Simulation summary

## a bilayer of GaSe-type Ga2SSe (Se-Ga-Ga-S from the bottom) on GaS sliding from AbbA BccB to AbbA CaaC stacking, sites lettered from the bottom, anions in capitals, strained to a common lattice
r²SCAN+rVV10 results
remark: not checked against measurements
interlayer binding energy (in AbbA CaaC stacking): 15.25 meV/Å²
sliding barrier (out of AbbA CaaC stacking): 13.45 meV per unit cell
sliding barrier per area (out of AbbA CaaC stacking): 1.187 meV/Å²
sliding barrier (out of AbbA BccB stacking): 11.49 meV per unit cell

## antiparallel bilayer of GaSe-type AlSe sliding from AbbA BaaB to AbbA CbbC stacking, stacking listed bottom to top, anions in uppercase
rev-vdW-DF2 results
remark: not checked against measurements; sensitive to the choice of valence shells
interlayer binding energy (in AbbA CbbC stacking): 16.06 meV/Å²
interlayer slip barrier out of AbbA CbbC stacking: 12.92 meV per unit cell
sliding barrier per area (out of AbbA CbbC stacking): 1.058 meV/Å²
per-cell sliding energy barrier out of AbbA BaaB stacking: 12.73 meV per unit cell
peak interlayer shear stress (out of AbbA CbbC stacking): 252 MPa

## single GaSe sheet on a polar monolayer Al2Se3 substrate of the α-In2Se3 structure type, 1×1 GaSe overlayer on the sixfold side of a 1×1 polar layer strained to match it, polarization directed away from the overlayer
rev-vdW-DF2 results
remark: not checked against measurements; sensitive to the choice of valence shells
interlayer binding energy Eb: 16.66 meV Å⁻²
interlayer separation measured between the facing planes of atoms: 3.170 Å

## 5-layer stack of BN in Ab Ca Ac Ca Ab stacking, stacking listed bottom to top, anions in uppercase
optB86b-vdW results
remark: not checked against measurements; this method probably binds layers somewhat too strongly
areal binding energy per interlayer interface: 25.47 meV Å⁻²

## bilayer of WSiGeN4 (N-Si-N-W-N-Ge-N from the bottom) on WSiGeN4 (N-Ge-N-W-N-Si-N from the bottom) sliding from AbBcBbA BaAcAaB to AbBcBbA CbBaBbC stacking, stacking listed bottom to top, anions in uppercase
DFT (LDA) results
remark: not checked against measurements; the LDA lacks long-range dispersion
interlayer binding energy (in AbBcBbA BaAcAaB stacking): 14.10 meV/Å²

## an antiparallel bilayer of CdI2-type CaBr2 sliding from AbC AcB to AbC BaC stacking, sites lettered from the bottom, anions in capitals
DFT (LDA) results
remark: not checked against measurements; the LDA lacks long-range dispersion
interlayer binding energy Eb: 6.86 meV Å⁻²

## 4L GaS (AbbA/CaaC/AccA/CaaC), stacking listed bottom to top, anions in uppercase
optB86b-vdW results
remark: not checked against measurements; this method probably binds layers somewhat too strongly
areal binding energy per interlayer interface: 19.19 meV Å⁻²

## a 4-layer stack of InSe in AbbA CaaC BccB CbbC stacking, sites lettered from the bottom, anions in capitals
rev-vdW-DF2 results
remark: not checked against measurements; sensitive to the choice of valence shells
areal binding energy per interlayer interface: 15.74 meV Å⁻²